Compound & Symmetry & Functional & Volume [Å³/atom] \\
\hline
Co$_{3}$Ni$_{2}$Si$_{10}$ & Immm, No. 71 & SevenNet-l3i5 (machine-learned potential) & 12.9 \\